Simulation summary

Compound, Space group, Functional, Maximum local magnetic moment [μ_B], Saturation magnetic polarisation J_s [T], Magnitude of the spin polarisation P at the Fermi energy [%], Magnetic energy difference ΔE = E_other − E_FM (lowest-energy other order) [meV per magnetic atom]
Mg2HfV, "P4/nmm, #129", DFT-r2SCAN, 1.33, 0.00, 0.00, -30